F7MoSr [P2_1] | r2SCAN+U and HSE06 (remark: signs depend on the cell's orientation) | piezoelectric tensor component e14: -0.14 C m⁻² | piezoelectric tensor component e16: 0.01 C m⁻² | piezoelectric tensor component e21: 0.09 C m⁻² | piezoelectric tensor component e22: -0.05 C m⁻² | piezoelectric tensor component e23: -0.09 C m⁻² | piezoelectric tensor component e25: -0.06 C m⁻²